Computed values

PBEsol gives Ti2PdAg (space group Fm-3m) (on the lattice of Sc2PdAg) a net magnetic moment of 0.43 μB/atom. r2SCAN+D3(BJ) gives RbTlCuAuI4 (space group C2) (+1% uniaxial strain along [100]) an energy relative to the unstrained cell of 0.313 meV/atom and a uniaxial stress, positive in tension of 0.258 GPa.